Simulation summary

Calculations on the initial uptake of Mo(CO)6 with no inhibitor on Mo native oxide (a-MoO3 model, OH density 4.1 nm⁻²) versus a-SiO2 (OH density 4.1 nm⁻²) (gas-phase precursor at a pressure of 10 Pa) with transition-state theory on optB88-vdW//r2SCAN+rVV10 (no better than guessing on published processes) (remark: r2SCAN+rVV10 missed its lab check on sticking probabilities; first steps on ideal surfaces, not a film's selectivity; one patch of a glass that a learned potential made; the slab has a lower form; this approach missed its lab check on selectivity; uptake on oxidised Mo is rough) yield a log10 of the uptake rate on oxidised Mo over that on SiO2 (150 °C) of -3.8, a log10 of the uptake rate on oxidised Mo over that on SiO2 (250 °C) of -3.0 and a log10 of the uptake rate on oxidised Mo over that on SiO2 (350 °C) of -2.5.